Calculated properties

formula; system; method; remark; result
anatase TiO2 with 6 Ti replaced by Hf in a supercell of 8 formula units; one quasi-random cell, stress-free, space group C2/m; r2SCAN+rVV10; not checked against measurements; "O contribution to the valence band maximum 0.97; relative contribution of Ti orbitals to the CB edge 0.81; relative contribution of Hf orbitals to the CB edge 0.15"
bare Mo(110); "MoCl5 adsorbed on a full inhibitor layer of phenol (bound by phenol → C6H5O* + ½ H2; 2.6 per nm²), less one molecule per cell,, 1.54 nm² cell"; rev-vdW-DF2//r2SCAN+rVV10; not checked against measurements; E_ads of the molecule (negative = bound) -5.74 eV